At the PBEsol ΔSCF on r2SCAN geometries level, Zn on Ga's site next to a vacancy of P in zinc-blende GaP (space group F-43m) (charge +2, atom: Zn with 3 P at 2.29 Å, part of the defect) (remark: such values missed their lab check, which had only other elements; one k-point can split like atoms by about 0.3 eV) shows a Zn 2p BE shift referenced to the zinc-on-gallium defect with charge -1 of 1.34 eV.
According to LAK ΔSCF on r2SCAN geometries, a Zn atom (neighbours O at 1.97 and 2.02 Å; H at 1.67 Å; nearest metal Ga at 2.70 Å; 1.67 Å from the defect) at an O vacancy with one H 2.5 Å away (charge -1; as H on metal; the missing O was bonded to 1 Ga and 3 Zn; the metals nearest to the vacant site are Ga at 1.6 Å, Zn at 1.6 Å, Zn at 1.7 Å, Zn at 2.5 Å and Ga at 3.2 Å) in non-crystalline Ga-Zn oxide of metal composition Ga:Zn = 1:5 (remark: not checked against measurements; a learned potential made the glass; metals trap two of the electrons, and in HSE06 such forms are almost never as stable as charge +1; without the cell's charged background, about 0.2 eV higher per unit of positive charge) has a Zn 2p BE shift vs. mean Zn BE of the defect-free film of 0.40 eV.
According to LAK ΔSCF on r2SCAN geometries, a Zn atom (neighbours O at 1.94, 1.95 and 1.97 Å; H at 1.69 Å; nearest metal Zn at 2.88 Å; 1.69 Å from the defect) at an O vacancy holding one H (charge +1; as H on metal; the missing O was bonded to 2 In and 2 Zn; nearest metals Zn at 2.0 Å, In at 2.1 Å, Zn at 2.1 Å, In at 2.5 Å and Zn at 2.9 Å) in non-crystalline In-Zn oxide of metal composition In:Zn = 1:2 (remark: not checked against measurements; a learned potential made the glass; without the cell's charged background, about 0.2 eV higher per unit of positive charge) has a Zn 2p BE shift vs. mean Zn BE of the defect-free film of 0.22 eV.
According to HSE06 ΔSCF on r2SCAN geometries, a Zn atom (neighbours O at 1.94, 1.96, 1.96 and 2.11 Å; nearest metal Zn at 2.72 Å; 2.5 Å from the defect) at an O vacancy (charge +2; the missing O was bonded to 4 Zn; nearest metals Zn at 2.1 Å, Zn at 2.4 Å, Zn at 2.5 Å, Zn at 3.1 Å and Zn at 3.2 Å) in amorphous In-Zn oxide (In:Zn = 1:5) (remark: not checked against measurements; a learned potential made the glass; includes a lasting rearrangement of the glass; without the cell's charged background, about 0.2 eV higher per unit of positive charge) has a Zn 2p BE shift vs. mean Zn BE of the defect-free film of 0.35 eV.
According to LAK ΔSCF on r2SCAN geometries, a Zn atom (neighbours O at 1.88, 1.90 and 2.03 Å; H at 1.65 Å; nearest metal Zn at 2.90 Å; 1.65 Å from the defect) at an O vacancy holding one H (charge +1; as H on metal; the missing O was bonded to 1 In and 2 Zn; nearest metals Zn at 1.8 Å, In at 2.1 Å, Zn at 2.4 Å, Zn at 3.4 Å and Zn at 3.5 Å) in non-crystalline In-Zn oxide of metal composition In:Zn = 1:1 (remark: not checked against measurements; a learned potential made the glass; the structure isn't a minimum in HSE06; without the cell's charged background, about 0.2 eV higher per unit of positive charge) has a Zn 2p BE shift vs. mean Zn BE of the defect-free film of 0.28 eV.
At the HSE06 ΔSCF on r2SCAN geometries level, a Zn atom (neighbours O at 1.96, 1.96 and 2.00 Å; H at 1.71 Å; nearest metal Zn at 3.05 Å; 1.71 Å from the defect) at an O vacancy holding two H (charge 0; as two H on metals; the missing O was bonded to 2 In and 2 Zn; nearest metals Zn at 2.1 Å, In at 2.3 Å, In at 2.5 Å, In at 3.0 Å and Zn at 3.3 Å) in non-crystalline In-Zn oxide of metal composition In:Zn = 2:1 (remark: not checked against measurements; a learned potential made the glass; includes a lasting rearrangement of the glass) shows a Zn 2p BE shift vs. mean Zn BE of the defect-free film of 0.21 eV.
At the LAK ΔSCF on r2SCAN geometries level, a random atom in amorphous Ga-Zn oxide (Ga:Zn = 5:1) (defect-free) (remark: not checked against measurements; a learned potential made the glass) shows a mean shift in Zn 2p core-electron binding energy (ΔCEBE) across the 3 sites whose first coordination shell is 5 O, measured from the Zn average in the defect-free film of -0.13 eV.
At the r2SCAN ΔSCF level, a Zn atom (neighbours O at 1.98, 2.00, 2.17 and 2.18 Å; H at 1.67 Å; nearest metal Zn at 2.64 Å; 1.67 Å from the defect) at an O vacancy with one H 2.6 Å away (charge -1; as H on metal; the missing O was bonded to 3 In and 1 Zn; the metals nearest to the vacant site are In at 1.8 Å, Zn at 2.3 Å, In at 2.3 Å, In at 2.6 Å and Zn at 2.8 Å) in amorphous mixed oxide of indium, gallium and zinc in the atomic proportions 2:1:3 (remark: not checked against measurements; a learned potential made the glass; it may ionize in a larger cell; metals trap two of the electrons, and in HSE06 such forms are almost never as stable as charge +1; without the cell's charged background, about 0.2 eV higher per unit of positive charge) shows a Zn 2p BE shift vs. mean Zn BE of the defect-free film of -0.06 eV.
According to HSE06 ΔSCF on r2SCAN geometries, a Zn atom (neighbours O at 1.90, 2.03, 2.06 and 2.20 Å; H at 1.73 Å; nearest metal Zn at 2.93 Å; 1.73 Å from the defect) at interstitial H (charge -1; as H on metal; nearest metals Zn at 1.7 Å, Zn at 1.9 Å, In at 2.3 Å, Ga at 2.4 Å and Zn at 3.1 Å) in amorphous mixed oxide of indium, gallium and zinc in the atomic proportions 5:1:3 (remark: not checked against measurements; a learned potential made the glass; usually not the lowest form at this charge; without the cell's charged background, about 0.2 eV higher per unit of positive charge) has a Zn 2p BE shift vs. mean Zn BE of the defect-free film of 0.09 eV.
According to r2SCAN ΔSCF, a Zn atom (neighbours O at 1.88, 1.92, 1.99 and 2.04 Å; nearest metal Zn at 2.94 Å; 2.89 Å from the defect) at an O vacancy (charge +2; the missing O was bonded to 1 Ga and 3 Zn; nearest metals Zn at 2.5 Å, Zn at 2.7 Å, Zn at 2.8 Å, Zn at 2.9 Å and Ga at 3.0 Å) in non-crystalline Ga-Zn oxide of metal composition Ga:Zn = 1:2 (remark: not checked against measurements; a learned potential made the glass; includes a lasting rearrangement of the glass; without the cell's charged background, about 0.2 eV higher per unit of positive charge) has a Zn 2p BE shift vs. mean Zn BE of the defect-free film of -1.01 eV.
At the r2SCAN ΔSCF level, a Zn atom (neighbours O at 1.94, 1.96, 2.06 and 2.14 Å; nearest metal Zn at 2.86 Å) in amorphous mixed oxide of indium, gallium and zinc in the atomic proportions 1:1:2 (defect-free, quenched sample 7) (remark: not checked against measurements; a learned potential made the glass) shows a Zn 2p BE shift vs. mean Zn BE of the defect-free film of 0.21 eV.
According to HSE06 ΔSCF on r2SCAN geometries, a Zn atom (with a share of the trapped electrons; neighbours O at 1.96, 2.02 and 2.10 Å; nearest metal Zn at 2.48 Å; 1.66 Å from the defect) at an O vacancy with one H 2.6 Å away (charge -1; as H on metal; the missing O was bonded to 1 Ga and 3 Zn; the metals nearest to the vacant site are Ga at 1.5 Å, Zn at 1.7 Å, Zn at 1.8 Å, Zn at 3.0 Å and Ga at 3.3 Å) in amorphous mixed oxide of indium, gallium and zinc in the atomic proportions 1:3:2 (remark: not checked against measurements; a learned potential made the glass; metals trap two of the electrons, and in HSE06 such forms are almost never as stable as charge +1; without the cell's charged background, about 0.2 eV higher per unit of positive charge) has a Zn 2p BE shift vs. mean Zn BE of the defect-free film of -0.01 eV.